First-principles data

r2SCAN+rVV10 gives Lu₂CuSe₃Br (space group #156) an average volume per atom of 25 Å3/atom.